Crystal & Case & Functional & Remark & Transition level below conduction band (+1/-1) [eV] \\
\hline
Cl on O's site in amorphous InGaZnO4 of low density (4.75 g/cm³) & at an O site originally bonded to Ga at 1.88 Å, Zn at 2.01 Å, In at 2.26 Å, In at 2.45 Å & r2SCAN meta-GGA & a learned potential made the glass; not checked against measurements; one site in one model & -0.13 \\